Simulation summary

Zn2Ir4NaKSi4 (No. 51)
functional: r²SCAN+rVV10
density ρ: 8.22 g/cm³
decomposition energy ΔE_d (compound minus competing phases): 84 meV/atom
cohesive energy (E_coh): 5.04 eV per atom
density of states at the Fermi energy: 0.30 per eV per atom

BiSe (No. 63)
functional: r²SCAN+rVV10
density ρ: 8.82 g/cm³
cohesive energy (E_coh): 2.82 eV per atom
density of states at the Fermi energy: 0.474 per eV per atom
experimental value: BiSe (hexagonal, P-3m1): density 8.4 g/cm³

Bi3AuPd (No. 11)
functional: r²SCAN+rVV10
density ρ: 12.03 g/cm³
decomposition energy ΔE_d (compound minus competing phases): 48 meV/atom
cohesive energy (E_coh): 3.27 eV per atom
density of states at the Fermi energy: 0.39 per eV per atom

TaZr7Hf4N12 (No. 12)
functional: DFT (r2SCAN)
density ρ: 10.01 g/cm³
decomposition energy ΔE_d (compound minus competing phases): 73 meV/atom
cohesive energy (E_coh): 7.29 eV per atom
density of states at the Fermi energy: 0.34 per eV per atom

Zr2InCuS6 (No. 11)
functional: r²SCAN+rVV10
density ρ: 4.27 g/cm³
decomposition energy ΔE_d (compound minus competing phases): 52 meV/atom
cohesive energy (E_coh): 5.00 eV per atom

Ca9Ge2S8 (No. 3)
functional: DFT (r2SCAN)
density ρ: 2.72 g/cm³
decomposition energy ΔE_d (compound minus competing phases): 109 meV/atom
cohesive energy (E_coh): 4.69 eV per atom

Mo3TaIr2N3 (No. 186)
functional: DFT (r2SCAN)
density ρ: 13.98 g/cm³
decomposition energy ΔE_d (compound minus competing phases): 194 meV/atom
cohesive energy (E_coh): 6.43 eV per atom
density of states at the Fermi energy: 0.50 per eV per atom

MgBi2Te4 (No. 12)
functional: r²SCAN+rVV10
density ρ: 6.74 g/cm³
decomposition energy ΔE_d (compound minus competing phases): 19 meV/atom
cohesive energy (E_coh): 2.88 eV per atom